First-principles data

| compound | space group | case | lab value | theory | remark | result |
|---|---|---|---|---|---|---|
| C54 TiSi2 | - | - | - | HSE06 | - | mean density of states in a window of roughly ±0.2 eV centred on EF 0.283 states/eV per atom |
| tetragonal Al4AsSb3 | P-4m2 | +2% strain applied along the [100] axis | - | HSE06 | - | theoretical band gap 1.45 eV |
| rhombohedral Ru2Pt3 | R-3m | - | - | optB86b-vdW | - | mean density of states in a window of roughly ±0.2 eV centred on EF 1.051 states/eV per atom |
| orthorhombic TiMoNi | Fmmm | - | - | SevenNet-l3i5 (machine-learned potential) | doubtful: it relaxed to a cell whose proportions differ from the given one's by over 8% | lowest zone-centre optic mode frequency (negative when imaginary) 82.67 1/cm |
| tetragonal RuSi2 | I4/mcm | - | RuSi2 (phase not stated): formation enthalpy = -16 kcal/mol (298 K) | LDA | - | formation energy -0.38 eV per atom |
| tetragonal Nb2RhSi2 | P4/mbm | - | - | r2SCAN | - | ρph(300 K) in the ab plane 80.77 μΩ·cm; 300 K lattice-scattering resistivity along c 76.93 μΩ·cm; EPC constant λ 0.534; electron mean free path at 300 K 2.626 nm |
| cubic LiVCoAl | F-43m | - | - | PET-OMat-S+D3(BJ) (machine-learned potential) | - | atomic volume 11.5 Å^3/atom |
| PtZnIn2 | P63/mmc | - | - | HSEsol | - | atomic volume 18.6 Å^3/atom |
| monoclinic Cd2Si2P3Bi | C2 | - | - | HISS | - | theoretical band gap 1.46 eV |
| In2SnS5 | P1 | - | - | PBEsol | - | cell parameter a 6.307 Å; b-axis lattice constant 6.363 Å; lattice parameter c 6.656 Å; crystal density 3.659 g/cc; avg. NN distance rNN 2.404 Å; average distance from S to its 2 nearest neighbors 2.449 Å |
| tetragonal Cu2InGaSe4 | I-4 | - | - | PBEsol | - | formation energy -0.32 eV per atom |
| hexagonal PtAg2Cu3 | P-6m2 | - | - | r2SCAN | - | formation energy 0.05 eV per atom |